First-principles data

DFT-r2SCAN gives the S_Te defect in NiAs-type ScTe (5.56% S doping, +1% biaxial strain in the (0001) plane) a density of states within about 0.4 eV of the Fermi level of 0.712 states/eV per atom.